{"formula": "amorphous SiO2 with a surface OH density of 4.1 nm⁻²", "case": "band of the bend of OH bonded to Si (the highest in wavenumber of 3 such; one mode per cell) at the reacting site before the step O-H* + SiH3(NiPr2) → O-SiH3* + HNiPr2, computational cell 1.5 nm² in area", "xc": "GGA-PBEsol", "remark": "not checked against measurements; one small patch, and a learned potential made the glass; rough, from few k-points", "sum of the two in-plane components of the infrared intensity per cell [km/mol]": 270}